Compound & Symmetry & Case & Functional & Result \\
\hline
Ba3(PO4)2 & R-3m & (0001) surface & DFT (r2SCAN) & surface energy γ 0.43 J/m^2 \\
LiAgCl$_{2}$ & No. 227 & - & r2SCAN+rVV10 & calculated electronic band gap 3.12 eV \\
CuRhO$_{2}$ & No. 194 & temperature: 300 & r2SCAN+U & c-axis lattice thermal conductivity at 300 K from the Boltzmann transport equation with r2SCAN+U 80.67 W/m-K \\
CsLu$_{4}$Ga$_{3}$Hf$_{2}$O$_{15}$ & No. 143 & - & r2SCANh & calculated E$_{g}$^dir 4.73 eV; density ρ 7.18 g/cm^3; decomposition energy (negative if stable) 80 meV/atom \\
tricalcium divanadate (Ca$_{3}$V$_{2}$O$_{8}$) & No. 12 & (31$\bar{1}$)-oriented surface & DFT (r2SCAN) & surface energy γ 0.74 J/m^2 \\
LiYMgWN$_{4}$ & No. 82 & - & DD-r2SCANH with spin-orbit coupling & calculated electronic band gap 3.76 eV \\
Li$_{3}$MgHf$_{8}$Zr$_{4}$N$_{16}$ & No. 139 & - & DFT (r2SCAN) & bulk modulus K 252 GPa \\
silver tantalate (AgTaO$_{3}$) & No. 167 & (10$\bar{1}$4)-oriented surface & DFT (r2SCAN) & surface energy γ 1.00 J/m^2 \\